[WC] Y2Sc2GaN5 in R3m, no. 160, keeping the Y2Sc2InN5 lattice: theoretical minimum direct band gap = 1.178 eV
[PET-OMAD-S (machine-learned potential)] Sr2TiNbSe6 in P-3m1, no. 164: softest optical mode frequency at q = 0 (negative if unstable) = -64.13 cm⁻¹